Simulation summary

Q: What does r²SCAN+rVV10//rev-vdW-DF2 give for the reaction SiHCl3* → SiHCl2* + Cl* on Si-terminated Mo3Si(110) precovered with 5.9 I per nm² (1.35 nm² cell) (remark: the same calculation in rev-vdW-DF2 missed its lab check on clean surfaces' barriers; the layer rearranges into a higher form than its reference, and a lower one may exist; only an estimate, as no saddle converged; it binds differently on the clean surface; the clean surface's value is doubtful)?
A: The E$_{TS}$(covered) − E$_{TS}$(clean), both relative to the gas phase is 2.39 eV.